| Formula | System | Method | Remark | Electric-field-induced polarisation at 1 MV/cm along the softer of the two film-normal directions [μC/cm²] | Energy-storage density W at 1 MV/cm normal to the film in the softer sense [J/cm³] |
|---|---|---|---|---|---|
| rutile polymorph of TiO$_{2}$ | (101) film clamped to the lattice of SnO2, space group Pc, the ideal rutile cell's axes, single domain at 0 K and fixed strain | r2SCAN+rVV10 with PBEsol's Born charges and ε∞ | this method missed its lab check; the cell is polar, so this may be a frozen ferroelectric's response; r2SCAN+rVV10 missed a lab check of how strain shifts anatase's soft mode; undoped rutile TiO2 comes out much too soft | 17.92 | 9.10 |